Calculated properties

thermal ALD of TiSi2 on Si-terminated C54-TiSi2(111) from TiCpCl3, then SiH2Cl2, doses: 10 Pa for 2 s then 100 Pa for 10 s, with 5 s purges by a mean-field microkinetic model on r²SCAN+rVV10//rev-vdW-DF2 (worse than guessing on published processes) (remark: this model missed its lab check; the model has no sink for the precursor's carbon, so any that stays limits growth; saturation is unsure, as dense layers rebuild the surface; no growth of TiSi2; that may be false, as this functional puts deposition too far uphill) -> net GPC (Si, 100 °C) 0.00 atoms/nm², net GPC (Ti, 100 °C) 0.00 atoms/nm², net GPC (Si, 200 °C) 0.00 atoms/nm², net GPC (Ti, 200 °C) 0.00 atoms/nm²